{"compound": "alpha-Sn(311) surface", "space_group": "#227", "method": "DFT-PBE", "work function [eV]": 4.13, "experimental value": "Sn (A5, I41/amd): work function = 4.31 eV (photoelectric)"}